We ran AM05 on Cs2CaCd2O4 (C2/m) and found that its calculated widest gap near the Fermi level is 1.501 eV and its calculated gap between filled and empty levels is 1.501 eV.

When AlAu2Hf (P6_3/mmc, No. 194) is calculated with r²SCAN, the lattice constant a is 4.410 Å, the lattice constant c is 8.645 Å, the density is 13.67 g/cm³, the mean distance to the nearest neighbour is 2.721 Å and the shortest distance between two atoms is 2.661 Å.

When the (001) surface of SrAg2GeS4 (I222) (3.8 Å film) is calculated with HSE06, the mean distance to the nearest neighbour is 2.427 Å, the distance between the film's outermost nuclei is 2.860 Å and the shortest distance between two atoms is 2.276 Å.

When the (110) surface of La2RuPd (Fm-3m) (10.1 Å film) is calculated with optB88-vdW (remark: doubtful: it includes the strain energy of another functional's geometry), the surface energy is 1.1 J/m².